Computed values

With r2SCAN meta-GGA, we obtain for SrTiO3 (Pm-3m) (cubic perovskite structure, in tension along [110], other stresses relaxed) (remark: in r2SCAN the structure is unstable, or nearly so, even before it's strained; run without spin, though a magnetic state lies lower at the highest stress) a length of the most stretched Sr–O bond at 27.5% tensile strain of 3.522 Å, a length of the most stretched Sr–O bond at 30% tensile strain of 3.591 Å, a length of the most stretched Sr–O bond at 32.5% tensile strain of 3.660 Å, a length of the most stretched Sr–O bond at 35% tensile strain of 3.729 Å, a length of the most stretched Sr–O bond at 37.5% tensile strain of 3.798 Å and a length of the most stretched Sr–O bond at 40% tensile strain of 3.867 Å.